Within ωB97X-D3(BJ), the gas-phase abstraction Ir(MeCp)(cod) + H → Ir(cyclo[C(CH2)CHCHCHCH])(cod) + H2 (cod: 1,5-cyclooctadiene) is found to have a reaction entropy at 298 K and 1 bar of 16.3 J/(mol K) and a zero-point contribution to the reaction enthalpy of -9.8 kJ/mol. Within ωB97X-D3(BJ), the gas-phase oxidative addition Ir(MeCp) + H2O → IrH(MeCp)(OH) is found to have a reaction entropy at 298 K and 1 bar of -169.6 J/(mol K) and a zero-point contribution to the reaction enthalpy of 8.6 kJ/mol. the gas-phase ligand exchange WH2Cp2 + Al(CH3)3 → WH(CH3)Cp2 + AlH(CH3)2 was studied in ωB97X-D3(BJ), where its reaction entropy at 298 K and 1 bar equals -0.5 J/(mol K) and its zero-point contribution to the reaction enthalpy equals 1.3 kJ/mol. Within ωB97X-D3(BJ), the gas-phase protolysis MoH2Cp2 + CH3OH → MoH(CH3O)Cp2 + H2 is found to have a reaction entropy at 298 K and 1 bar of -49.2 J/(mol K) and a zero-point contribution to the reaction enthalpy of -18.0 kJ/mol.